DFT results

[DFT-PBEsol] NaLaRuH6 (sodium lanthanum ruthenium hydride) in F-43m, #216 (remark: without LO-TO splitting): highest zone-center phonon = 1802 cm⁻¹
[MACE-MPA-0 (machine-learned potential)] Nb4Mo3Ni intermetallic in Pmmm, #47 (remark: without LO-TO splitting): highest zone-center phonon = 243 cm⁻¹
[DFT-HSE06] NaTiSe2 (sodium titanium selenide) in I-4m2, #119 (remark: without LO-TO splitting): highest zone-center phonon = 330 cm⁻¹
[DFT-PBEsol] In4BSb5 in Imm2, #44, under biaxial strain of +1% in the (001) plane, other dimensions fixed (remark: without LO-TO splitting): highest zone-center phonon = 515 cm⁻¹
[WC] ZrPd3 intermetallic in Pm-3m, #221 (remark: without LO-TO splitting): highest zone-center phonon = 201 cm⁻¹
[MACE-MPA-0 (machine-learned potential)] LaYInGa in P4mm (remark: without LO-TO splitting): highest zone-center phonon = 127 cm⁻¹
[r2SCAN+D4] ordered LiMg0.5Zn0.5N in R3m, #160, shear strain of +1.5% between the [11-20] and [1-100] directions (remark: without LO-TO splitting): highest zone-center phonon = 573 cm⁻¹
[r2SCAN+D4] AgGaSe2O8 in C2/m, #12 (remark: without LO-TO splitting): highest zone-center phonon = 965 cm⁻¹
[DFT-r2SCAN] Zr3ScAu4 intermetallic in I4mm, #107 (remark: without LO-TO splitting): highest zone-center phonon = 234 cm⁻¹
[DFT-PBEsol] TlInSeCl6 in I-4, -0.8% uniaxial strain along [001] (remark: without LO-TO splitting): highest zone-center phonon = 291 cm⁻¹
[DFT (LDA)] RbAgBr2 (rubidium silver bromide) in R-3m, #166, constrained to the RbKBr2 lattice (remark: without LO-TO splitting): highest zone-center phonon = 94 cm⁻¹
[MACE-MPA-0 (machine-learned potential)] ordered In0.75Al0.25P0.25As0.75 in R3m, #160, under uniaxial strain of -1.5% in the [1-100] direction (remark: without LO-TO splitting): highest zone-center phonon = 333 cm⁻¹